crystal, system, method, remark, "E_ads − E_ads(clean surface), positive if weaker [eV]"
Ru(CH3)Cp(CO)2 adsorbed on Ru(0001) precovered with 6.3 CH3 per nm², 1.59 nm² cell, rev-vdW-DF2, "this method missed its lab check on clean surfaces; the layer rearranges into a higher form than its reference, and a lower one may exist; it may split as it lands; the search may have missed a lower arrangement of the layer", 1.60
"Al-terminated θ-CuAl₂(001) precovered with 2.2 hfac per nm², with CH₃ adsorbed", "1.83 nm² cell, hfac: hexafluoroacetylacetonate", rev-vdW-DF2, this method missed its lab check on clean surfaces; the surface itself rearranges; the layer rearranges into a lower form than its reference; the search may have missed a lower arrangement of the layer; the clean surface's cell may differ in width, 0.04